Calculated properties

We ran DFT (r2SCAN) on an O atom (bonded to 1 In, 1 Ga and 2 Zn; 2.50 Å from the defect) at interstitial H (charge -1; as H on metal; nearest metals Ga at 1.6 Å, In at 2.5 Å, In at 2.5 Å, Zn at 2.6 Å and Ga at 2.6 Å) in a-InGaZnO4 (low density, 5.53 g/cc) (remark: not checked against measurements; a learned potential made the glass; usually not the lowest form at this charge; without the cell's charged background, about 0.2 eV higher per unit of positive charge; with the core hole its sign may differ) and found that its initial-state O 1s binding-energy shift (relative to its element's mean in the defect-free film) is 0.14 eV and its initial-state O 1s binding-energy shift (relative to the same atom without the defect) is -0.40 eV.